(2×1)-reconstructed Si(100) surface with each dimer atom capped by one Br, surface Br atom (bonded to Mo of the adsorbate; 2.5 Å above the adsorbate-free surface's top heavy atom) beside reacted MoO2Cl2 (turned into BrCl2MoO2 (with Br from the slab, on Si)), at a coverage of 0.85/nm² by r2SCAN ΔSCF on r2SCAN+rVV10 geometries (remark: its lab check passed, but had no case like this; other products may be lower; less sure, as electrons probably drifted into a level that the hole pulls down) => E<sub>B</sub>(Br 3d5/2) (adsorbate-free surface E<sub>vac</sub> = 0, calibrated to one experimental line) 74.17 eV
clean monoclinic ZrO<sub>2</sub>(-111) slab, Br atom (bonded to 2 Zr of the surface) of reacted SiBr4 (split into Br3Si (on O and Zr) and Br (on Zr)), at a coverage of 0.75/nm² by HSE06 ΔSCF on r2SCAN+rVV10 geometries (remark: its lab check passed, but had no case like this; other products may be lower) => E<sub>B</sub>(Br 3d5/2) (adsorbate-free surface E<sub>vac</sub> = 0, calibrated to one experimental line) 73.42 eV